Computed values

Crystal & Case & Theory & ∫(ρ↑ − ρ↓) dV over the atom's Voronoi cell [electrons] \\
\hline
4H-SiC & defect pair of a substitutional Mg impurity at the Si site and C on the Si site, 4H polytype, charge +1, spin 3/2, on the hexagonal site of Si and the quasi-cubic site of Si, about Cs symmetry, nucleus: Si with 4 C at 1.85 to 1.88 Å, 1.85 Å from the atom with the most spin, mean of 2 alike & DD-PBE0 on HSE06 geometries & 0.022 \\